r2SCAN meta-GGA run on RbKSe5 (010) in Cm, thickness t = 12.6 Å finished: specific surface energy = 0.27 J/m^2
DFT (PBEsol) run on L21 UNi2In (110), thickness t = 9.0 Å finished: specific surface energy = 1.48 J/m^2
PET-OMat-S (machine-learned potential) run on NiBi4 (100) in P4/nbm, thickness t = 9.7 Å finished: specific surface energy = 0.39 J/m^2
PET-OMat-S (machine-learned potential) run on KAuS3 in C2/c, (001) surface, 13.8 Å film finished: specific surface energy = 0.04 J/m^2